Computed values

crystal & case & functional & remark & result \\
\hline
amorphous mixed oxide of indium, gallium and zinc in the atomic proportions 2:1:3 & 24 In atoms, sample 1, generated by quenching, no defect introduced & HSE06 on r2SCAN geometries & such values missed their lab check, which had only other elements; a learned potential made the glass & mean absolute ¹¹⁵In NQCC (C_Q) over all In nuclei 207 MHz; ¹¹⁵In QCC C_Q (mean magnitude over the 5 atoms with an oxygen coordination number of 5) 232 MHz; ¹¹⁵In QCC C_Q (mean magnitude over the 18 atoms with an oxygen coordination number of 6) 200 MHz \\
amorphous Si3N4 with 4.3 NH2 and 4.3 NH per nm² & reaction N-H* + HfCl4 → N-HfCl3* + HCl at a full inhibitor layer of methanesulfonic acid (bound by MeSO3H + NH2* → CH3SO3* + NH3; 3.4 per nm²), 1.16 nm² cell, gas at 10 Pa & transition-state theory on rev-vdW-DF2//r2SCAN+rVV10 & not checked against measurements; its edge-sharing tetrahedra may be unusually reactive; one patch of a glass that a learned potential made; the slab has a lower form; with estimated vibrations & log10 of the site-normalized net reaction rate in s⁻¹ at 150 °C, with competing channels neglected -15.0; log10 of the site-normalized net reaction rate in s⁻¹ at 250 °C, with competing channels neglected -12.1; log10 of the site-normalized net reaction rate in s⁻¹ at 350 °C, with competing channels neglected -10.2 \\
Mo(OH) on Si-terminated hexagonal MoSi2(10-11) & - & optB88-vdW//rev-vdW-DF2 & the same calculation in rev-vdW-DF2 missed its lab check & E_f [reference phases: Mo(s), H2O(g), H2(g)] -0.52 eV \\
gaseous OsF3 & name: osmium trifluoride & binary-encounter-Bethe (BEB) theory on Hartree-Fock orbitals with an ωB97M-V threshold & not checked against measurements; Hartree-Fock's electronic state may differ from DFT's & total electron-impact ionization cross section Q_ion(12 eV) 0.0663 Å²; total electron-impact ionization cross section Q_ion(15 eV) 0.313 Å²; total electron-impact ionization cross section Q_ion(20 eV) 1.12 Å²; total electron-impact ionization cross section Q_ion(30 eV) 3.33 Å²; total electron-impact ionization cross section Q_ion(50 eV) 5.63 Å²; total electron-impact ionization cross section Q_ion(70 eV) 6.59 Å² \\
rearranged form of amorphous SiO2 with F & one impact of a neutral 15 eV Ar atom, incident along the normal, on a line that passes 0.56 Å from F 1.4 Å below the top and 0.92 Å from Si 2.3 Å below the top, slab at 0 K & r2SCAN molecular dynamics & not checked against measurements; the total energy wasn't well conserved; one trajectory, not a mean; a learned potential made the glass & kinetic energy Ek of Ar after scattering from the surface 0.39 eV; fraction of incident energy retained by the reflected Ar 2.6 % \\
amorphous gallium zinc oxide with an atomic Ga:Zn ratio of 1:2 & O atom (bonded to 1 Ga and 2 Zn; 3.99 Å from the defect) at interstitial H (charge +1; as a hydroxyl; nearest metals Zn at 2.3 Å, Ga at 2.4 Å, Ga at 2.8 Å, Zn at 3.0 Å and Zn at 3.1 Å) & DFT (r2SCAN) & such values missed their lab check; a learned potential made the glass; includes a lasting rearrangement of the glass & ¹⁷O quadrupole coupling C_Q (eQV_zz/h) 5.06 MHz; EFG asymmetry parameter η 0.36 \\
near-surface H diffusion into the Al-terminated Al3Ta(110) slab & the most weakly bound atom of an adsorbed layer of 10.0 H atoms/nm² (7 per cell), with the others left on the surface, from its most stable site up to 2.15 Å deep to that 2.15 to 5 Å deep, no tunneling & RPBE + harmonic transition-state theory on rescaled rev-vdW-DF2 geometries and vibrations & not checked against measurements; a lower route may have been missed & log₁₀[k(200 °C)/s⁻¹] 2.6; log₁₀[k(300 °C)/s⁻¹] 4.5; log₁₀[k(400 °C)/s⁻¹] 5.8 \\
initially bare amorphous InGaZnO4, after adsorbing 12.0 H per nm² & removal of one surface atom as H2O(g), 1.16 nm² cell & rev-vdW-DF2//r2SCAN+rVV10 & not checked against measurements; a rebuilt layer, which a real surface needn't reach; an upper bound; one patch of a glass that a learned potential made & energy of removal at the most favourable site found, using surface ligands where any are needed 1.23 eV \\